## surface step CH2CH* + O* → C2H2* + OH* on the (321) face of molybdenum
harmonic transition-state theory on r2SCAN+rVV10//rev-vdW-DF2 results
remark: the same calculation in rev-vdW-DF2 missed its lab check on barriers
log10 of the site-normalized forward rate constant in s⁻¹ at unit coverages, 200 °C: -0.5
log10 of the site-normalized forward rate constant in s⁻¹ at unit coverages, 300 °C: 2.0
log10 of the site-normalized forward rate constant in s⁻¹ at unit coverages, 400 °C: 3.7
log10 of the reverse rate coefficient in s⁻¹ per surface site at 300 °C, for unit coverages of the reacting species: 0.2